Calculated properties

Calculations on intermetallic Sc2AgAu3 (#99) with r2SCAN yield an average QTAIM charge of Sc of 1.68 e, an average QTAIM charge of Ag of -0.46 e and an average QTAIM charge of Au of -0.97 e. With r2SCAN, we obtain for Ni2PtSe4 (nickel platinum selenide) (#2) an average QTAIM charge of Ni of 0.43 e, an average QTAIM charge of Pt of 0.12 e and an average QTAIM charge of Se of -0.24 e. Calculations on AuAs3 (gold arsenide) (#25) with r2SCAN yield an average QTAIM charge of Au of -0.18 e and an average QTAIM charge of As of 0.06 e. Calculations on C3H11N6O3PS2 (P-1) with r²SCAN+rVV10 yield an average QTAIM charge of C of 2.02 e, an average QTAIM charge of H of 0.49 e, an average QTAIM charge of P of 2.71 e, an average QTAIM charge of O of -1.27 e, an average QTAIM charge of N of -1.40 e and an average QTAIM charge of S of -0.99 e. With r2SCAN, we obtain for YCo5P3 (yttrium cobalt phosphide) (#63) an average QTAIM charge of Y of 1.79 e, an average QTAIM charge of Co of 0.06 e and an average QTAIM charge of P of -0.69 e. With r2SCAN, we obtain for NiAs-type PtSb (#194) an average QTAIM charge of Pt of -0.70 e and an average QTAIM charge of Sb of 0.70 e. With r2SCAN, we obtain for intermetallic Ba3RhAu (#11) an average QTAIM charge of Ba of 1.01 e, an average QTAIM charge of Rh of -1.63 e and an average QTAIM charge of Au of -1.39 e. Calculations on C32H28N4NiO8 (#2) with r²SCAN+rVV10 yield an average QTAIM charge of N of -1.32 e, an average QTAIM charge of H of 0.19 e, an average QTAIM charge of Ni of 1.33 e, an average QTAIM charge of C of 0.27 e and an average QTAIM charge of O of -1.26 e. With r2SCAN, we obtain for intermetallic MgNi4Al3 (#123) an average QTAIM charge of Mg of 1.56 e, an average QTAIM charge of Ni of -1.81 e and an average QTAIM charge of Al of 1.89 e. Calculations on CuZnSe2 (Pmn21) with r2SCAN yield an average QTAIM charge of Cu of 0.51 e, an average QTAIM charge of Zn of 0.81 e and an average QTAIM charge of Se of -0.66 e. With r2SCAN, we obtain for intermetallic La2PdPtCu (#11) an average QTAIM charge of La of 1.45 e, an average QTAIM charge of Pd of -1.05 e, an average QTAIM charge of Pt of -1.62 e and an average QTAIM charge of Cu of -0.22 e. With r2SCAN, we obtain for La2Co2GaC (lanthanum cobalt gallium carbide) (#71) an average QTAIM charge of La of 1.43 e, an average QTAIM charge of Co of -0.46 e, an average QTAIM charge of Ga of -0.54 e and an average QTAIM charge of C of -1.38 e. Calculations on intermetallic Zr13Bi3 (#38) with r2SCAN yield an average QTAIM charge of Zr of 0.34 e and an average QTAIM charge of Bi of -1.39 e. With r²SCAN+U, we obtain for Ba2PuTaO6 (barium plutonium tantalum oxide) (#12) an average QTAIM charge of Ba of 1.58 e, an average QTAIM charge of Pu of 2.08 e, an average QTAIM charge of Ta of 2.99 e and an average QTAIM charge of O of -1.37 e. Calculations on Yb2ScSbO6 (P21/c) with r2SCAN yield an average QTAIM charge of Yb of 1.72 e, an average QTAIM charge of Sc of 2.04 e, an average QTAIM charge of Sb of 2.87 e and an average QTAIM charge of O of -1.39 e. Calculations on CaRu3B2 (calcium ruthenium boride) (#191) with r2SCAN yield an average QTAIM charge of Ca of 1.33 e, an average QTAIM charge of Ru of -0.25 e and an average QTAIM charge of B of -0.29 e. With r2SCAN, we obtain for Cs2PaF7 (cesium protactinium fluoride) (#15) an average QTAIM charge of Cs of 0.94 e, an average QTAIM charge of Pa of 3.32 e and an average QTAIM charge of F of -0.74 e. With r2SCAN, we obtain for KBeCmF6 (#11) an average QTAIM charge of K of 0.92 e, an average QTAIM charge of Be of 1.78 e, a ⟨q_Bader⟩(Cm) of 2.35 e and an average QTAIM charge of F of -0.84 e. Calculations on PdAs2 (palladium diarsenide) (#58) with r2SCAN yield an average QTAIM charge of Pd of -0.12 e and an average QTAIM charge of As of 0.06 e. With r2SCAN, we obtain for intermetallic Sc5Hf5Sn6 (#38) an average QTAIM charge of Sc of 1.35 e, an average QTAIM charge of Hf of 0.97 e and an average QTAIM charge of Sn of -1.93 e. Calculations on C11H13FO4 (#5) with r²SCAN+rVV10 yield an average QTAIM charge of C of 0.26 e, an average QTAIM charge of H of 0.19 e, an average QTAIM charge of O of -1.17 e and an average QTAIM charge of F of -0.70 e. With r²SCAN+U, we obtain for AgNiF3 (silver nickel fluoride) (#62) an average QTAIM charge of Ag of 0.80 e, an average QTAIM charge of Ni of 1.50 e and an average QTAIM charge of F of -0.77 e. Calculations on Ba8PdAu2 (C2/m) with r2SCAN yield an average QTAIM charge of Ba of 0.72 e, an average QTAIM charge of Pd of -1.90 e and an average QTAIM charge of Au of -1.92 e. Calculations on RbTlGeSe3 (#12) with r²SCAN+rVV10 yield an average QTAIM charge of Rb of 0.82 e, an average QTAIM charge of Tl of 0.55 e, an average QTAIM charge of Ge of 1.01 e and an average QTAIM charge of Se of -0.80 e. With r2SCAN, we obtain for intermetallic Eu5Pb3 (#140) an average QTAIM charge of Eu of 1.11 e and an average QTAIM charge of Pb of -1.86 e. With r2SCAN, we obtain for Gd3Ni2Rh2Si4 (gadolinium nickel rhodium silicide) (#71) an average QTAIM charge of Gd of 1.61 e, an average QTAIM charge of Ni of -0.92 e, an average QTAIM charge of Rh of -1.03 e and an average QTAIM charge of Si of -0.23 e. With r2SCAN, we obtain for Hf2N2S (P-3m1) an average QTAIM charge of Hf of 2.40 e, an average QTAIM charge of N of -1.74 e and an average QTAIM charge of S of -1.32 e. Calculations on SrN2I2 (#12) with r²SCAN+rVV10 yield an average QTAIM charge of Sr of 1.54 e, an average QTAIM charge of N of -0.01 e and an average QTAIM charge of I of -0.76 e. With r2SCAN, we obtain for Sc3P2 (scandium phosphide) (#62) an average QTAIM charge of Sc of 1.39 e and an average QTAIM charge of P of -2.08 e. Calculations on C24H28B2N4Ni (#2) with r²SCAN+rVV10 yield an average QTAIM charge of N of -1.31 e, an average QTAIM charge of H of 0.03 e, an average QTAIM charge of Ni of 0.97 e, an average QTAIM charge of B of 1.99 e and an average QTAIM charge of C of -0.02 e. Calculations on FrSr2AtO6 (#146) with r2SCAN yield an average QTAIM charge of Fr of 0.87 e, an average QTAIM charge of Sr of 1.64 e, an average QTAIM charge of At of 3.26 e and an average QTAIM charge of O of -1.24 e. Calculations on intermetallic Hf6RuGa2 (#189) with r2SCAN yield an average QTAIM charge of Hf of 0.93 e, an average QTAIM charge of Ru of -2.37 e and an average QTAIM charge of Ga of -1.60 e.